BN3Zr4 (R-3m, #166), (01-18)-oriented surface
functional: r2SCAN
work function: 2.9 eV

GeNb4Ni (I422, #97), (103)-oriented surface, spin polarisation off
functional: r2SCAN
work function: 4.1 eV

GeSiTi (Cmcm, #63), (151)-oriented surface
functional: r2SCAN
work function: 4.4 eV

GePd3 (I4/mcm, #140), (101)-oriented surface
functional: r²SCAN+rVV10
work function: 4.9 eV

Nb4RuTa4 (I4/mmm, #139), (110)-oriented surface
functional: r²SCAN+rVV10
work function: 4.8 eV

Nb3O (R-3c, #167), (10-10)-oriented surface
functional: r2SCAN
work function: 3.5 eV

Pd5Si (C2/m, #12), (011)-oriented surface
functional: r2SCAN
work function: 4.8 eV

Au3Cd2K (Cmcm, #63), (110)-oriented surface
functional: r2SCAN
work function: 3.7 eV

Y4TiN5 (I4/mmm), (110) surface
functional: r2SCAN
work function: 1.9 eV

Fe13Ge2 (C2/m, #12), (110)-oriented surface
functional: r2SCAN
work function: 4.2 eV

BiInO2 (P63/mmc, #194), (10-10)-oriented surface
functional: r2SCAN
work function: 3.8 eV

N4ZnZr8 (I4/m, #87), (110)-oriented surface
functional: r2SCAN
work function: 3.6 eV

Lu3Fe7Co2 (R-3m), (0001) surface
functional: r2SCAN
work function: 3.1 eV

B4Mo3Ti3 (Amm2, #38), (120)-oriented surface
functional: r2SCAN
work function: 4.5 eV

Mn4RuGa5 (P4/m), (100) surface
functional: r2SCAN
work function: 4.4 eV

BiCa4Hg3 (I4/mmm, #139), (114)-oriented surface
functional: r2SCAN
work function: 3.2 eV

Au3CsGa2 (Pnma, #62), (210)-oriented surface
functional: r2SCAN
work function: 2.9 eV

Os3Sn7 (Im-3m), (211) surface
functional: r2SCAN
work function: 4.3 eV

La4AgTe3 (P2/c), (111) surface
functional: r²SCAN+rVV10
work function: 2.9 eV

AlRh2Sr2 (C2/c, #15), (110)-oriented surface
functional: r2SCAN
work function: 2.4 eV

SSb4Se2 (R-3m, #166), (10-17)-oriented surface
functional: r²SCAN+D4
work function: 4.2 eV

Cu2NbNi5 (I4/mmm, #139), (116)-oriented surface, spin polarisation off
functional: r2SCAN
work function: 4.7 eV

Ru3Si7 (Im-3m, #229), (211)-oriented surface
functional: PBEsol
work function: 4.7 eV

Nd2Rh4Sn3 (Cmce), (021) surface
functional: r2SCAN
work function: 3.5 eV

N5Sc6 (C2/m, #12), (10-1)-oriented surface
functional: r2SCAN
work function: 2.5 eV

Cr3Mo (Cmcm, #63), (111)-oriented surface
functional: r2SCAN
work function: 4.1 eV

BPd5 (P21/c, #14), (11-1)-oriented surface
functional: r2SCAN
work function: 4.6 eV

Al2GaMn (P42/mnm, #136), (100)-oriented surface
functional: r2SCAN
work function: 4.1 eV

ZrTi2 (P6/mmm), (20-21) surface
functional: r2SCAN
work function: 3.2 eV

InPt2 (I41/amd, #141), (118)-oriented surface
functional: r2SCAN
work function: 4.7 eV

Al3CZr5 (P63/mcm, #193), (21-30)-oriented surface
functional: r2SCAN
work function: 4.4 eV

B4VY (Pbam, #55), (041)-oriented surface
functional: r2SCAN
work function: 3.9 eV